Calculated properties

At the ωB97M-V//ωB97X-D3(BJ) level, the dipolar dissociation (DD) channel e⁻ + SiCl(NH2) → [NH2]⁻ + [SiCl]⁺ + e⁻ (gas phase) (remark: not checked against measurements) shows a thermochemical threshold energy at 0 K of 11.02 eV.

According to ωB97M-V//ωB97X-D3(BJ), the YCl3⁺ + PH3 + 2e⁻ channel in electron ionization of gas-phase YCl3(PH3) (remark: not checked against measurements) has a thermochemical threshold energy at 0 K of 11.41 eV.

According to ωB97M-V//ωB97X-D3(BJ), the gas-phase dissociative ionization e⁻ + AlHPh → AlH + Ph⁺ + 2 e⁻ (remark: not checked against measurements) has a thermochemical threshold energy at 0 K of 10.35 eV.

At the r2SCAN-D4//ωB97X-D3(BJ) level, the gas-phase dissociative electron attachment e⁻ + Si(vinyl)Cl2 → SiCl2 + C2H3⁻ (remark: not checked against measurements) shows a thermochemical threshold energy at 0 K of 2.01 eV.

At the ωB97M-V//ωB97X-D3(BJ) level, the gas-phase ion-pair formation e⁻ + SiH2Et2 → SiH2Et⁻ + C2H5⁺ + e⁻ (remark: not checked against measurements) shows a thermochemical threshold energy at 0 K of 10.42 eV.

At the r2SCAN-D4//ωB97X-D3(BJ) level, the gas-phase ion-pair formation e⁻ + Ru(allyl)Br → RuBr⁻ + allyl⁺ + e⁻ (remark: not checked against measurements) shows a thermochemical threshold energy at 0 K of 9.97 eV.

At the ωB97M-V//ωB97X-D3(BJ) level, the dipolar dissociation (DD) channel e⁻ + Co(OH)2 → [OH]⁻ + [Co(OH)]⁺ + e⁻ (gas phase) (remark: not checked against measurements) shows a thermochemical threshold energy at 0 K of 10.59 eV.

At the ωB97M-V//ωB97X-D3(BJ) level, the Cl⁺ + Hf + 2e⁻ channel in the electron ionization of gas-phase HfCl (remark: not checked against measurements; an atom's spin-orbit lowering may be too small) shows a thermochemical threshold energy at 0 K of 18.06 eV.

At the r2SCAN-D4//ωB97X-D3(BJ) level, the gas-phase ion-pair formation e⁻ + C2H3F → CH2=CF⁺ + H⁻ + e⁻ (parent molecule: fluoroethylene) (remark: not checked against measurements) shows a thermochemical threshold energy at 0 K of 12.73 eV.

According to r2SCAN-D4//ωB97X-D3(BJ), the gas-phase ion-pair formation e⁻ + Sn(allyl)Cl3 → SnCl3⁻ + allyl⁺ + e⁻ (remark: not checked against measurements) has a thermochemical threshold energy at 0 K of 6.22 eV.

At the ωB97M-V//ωB97X-D3(BJ) level, the gas-phase dissociative ionization e⁻ + HfCpBr2 → HfCpBr + Br⁺ + 2 e⁻ (remark: not checked against measurements; a ground state's spin is unsure; spin-contaminated) shows a thermochemical threshold energy at 0 K of 16.15 eV.

According to B2GP-PLYP-D3(BJ)//ωB97X-D3(BJ), the reaction PH(CF3)(g) + e⁻ → PH(g) + CF3⁻(g) (remark: not checked against measurements) has a thermochemical threshold energy at 0 K of 1.09 eV.

According to r2SCAN-D4//ωB97X-D3(BJ), the gas-phase dissociative ionization e⁻ + MoCpH2 → MoH2⁺ (rearranged) + Cp + 2 e⁻ (remark: not checked against measurements) has a thermochemical threshold energy at 0 K of 10.55 eV.

According to r2SCAN-D4//ωB97X-D3(BJ), the gas-phase dissociative ionization e⁻ + ZrCl(OMe)3 → Zr(OMe)3 + Cl⁺ + 2 e⁻ (remark: not checked against measurements) has a thermochemical threshold energy at 0 K of 18.20 eV.

At the ωB97M-V//ωB97X-D3(BJ) level, the electron-induced dipolar dissociation of gaseous MoO2I2 into O⁻ and MoOI2⁺ (remark: not checked against measurements) shows a thermochemical threshold energy at 0 K of 13.05 eV.

At the PBE0-D3(BJ)//ωB97X-D3(BJ) level, the gas-phase dissociative electron attachment e⁻ + SiH3(OSiMe3) → SiH3 + OSiMe3⁻ (remark: not checked against measurements) shows a thermochemical threshold energy at 0 K of 2.50 eV.

At the CCSD(T)//ωB97X-D3(BJ) level, the gas-phase electron-impact dissociative ionization e + NbF2Cl2 → NbFCl2⁺ + F + 2e (remark: not checked against measurements) shows a thermochemical threshold energy at 0 K of 13.74 eV.

At the B2GP-PLYP-D3(BJ)//ωB97X-D3(BJ) level, the gas-phase ion-pair formation e⁻ + LaCl3(OMe2) → LaCl3⁻ + Me2O⁺ + e⁻ (remark: not checked against measurements) shows a thermochemical threshold energy at 0 K of 9.66 eV.

At the r2SCAN-D4//ωB97X-D3(BJ) level, the gas-phase ion-pair formation e⁻ + GaMe2(CH2Ph) → GaMe(CH2Ph)⁺ + CH3⁻ + e⁻ (remark: not checked against measurements) shows a thermochemical threshold energy at 0 K of 8.92 eV.

According to PBE0-D3(BJ)//ωB97X-D3(BJ), the gas-phase dissociative electron attachment e⁻ + Hf(SiMe3)Cl3 → Hf(SiMe3)Cl2 + Cl⁻ (remark: not checked against measurements) has a thermochemical threshold energy at 0 K of 1.97 eV.

At the CCSD(T)//ωB97X-D3(BJ) level, the gas-phase dissociative electron attachment e⁻ + BCl2(NEtMe) → BCl(NEtMe) + Cl⁻ (remark: not checked against measurements) shows a thermochemical threshold energy at 0 K of 1.61 eV.

At the r2SCAN-D4//ωB97X-D3(BJ) level, the gas-phase dissociative electron attachment e⁻ + HfCpCl3 → HfCpCl2⁻ + Cl (remark: not checked against measurements; a ground state's spin is unsure) shows a thermochemical threshold energy at 0 K of 4.37 eV.

According to B2GP-PLYP-D3(BJ)//ωB97X-D3(BJ), the electron-induced dipolar dissociation of gaseous N2H into H⁻ and N2⁺ (parent molecule: diazenyl radical) (remark: not checked against measurements; the neutral has a lower form) has a thermochemical threshold energy at 0 K of 14.65 eV.

At the ωB97M-V//ωB97X-D3(BJ) level, the gas-phase ion-pair formation e⁻ + Se(OMe) → Se⁻ + OCH3⁺ (rearranged) + e⁻ (remark: not checked against measurements) shows a thermochemical threshold energy at 0 K of 7.53 eV.